Computed values

Task: estimate the r2SCAN result for TiNbN₂ (P4/mmm) ((110) biaxial strain, ε∥ = +2.4%, ε⊥ = 0).
Answer: density of states N(E) averaged over approximately EF ± 0.2 eV 0.503 states/eV per atom, E(ε) − E(0) 26.39 meV/atom and mean biaxial stress (tension positive) 16.50 GPa

Q: What does Tersoff (force field) give for ordered Ge₀.₈₇₅Si₀.₁₂₅ (Amm2)?
A: The cell volume per atom is 22.3 Å^3/atom.

Q: What does PW91 give for beta-Si₃N₄ ((101̄0)-plane biaxial strain: -2%)?
A: The electron band mass is 0.67 m₀.
Experimentally, Si3N4 (amorphous) has an electron mass of 0.5 m_e (film, approximate value).

Q: What does GFN1-xTB (tight binding) give for ordered Ga₀.₇₅Al₀.₂₅As (P3m1) ((0001)-plane biaxial strain: +1%)?
A: The E(ε) − E(0) is 1.817 meV/atom and the mean biaxial stress (tension positive) is 1.161 GPa.

Q: What does PBE give for fluorite-type CoSi₂ (Fm3̄m) ((001)-plane biaxial strain: -0.8%)?
A: The density of states N(E) averaged over approximately EF ± 0.2 eV is 0.337 states/eV per atom and the mean Fermi velocity ⟨vF⟩ is 7.511 10⁵ m/s.

Task: estimate the GW (G0W0@PBE) result for Cs₂AuCuO₂ (C2/m).
Answer: calculated Eg^dir 1.875 eV

Q: What does mBJ give for PbSrPt2O6 (P-6m2) (on the lattice of BaSrPt2O6)?
A: The calculated Eg^dir is 2.503 eV.

Task: estimate the optB88-vdW result for TaNbC2 (P4/mmm).
Answer: density of states N(E) averaged over approximately EF ± 0.2 eV 0.338 states/eV per atom and mean Fermi velocity ⟨vF⟩ 8.615 10⁵ m/s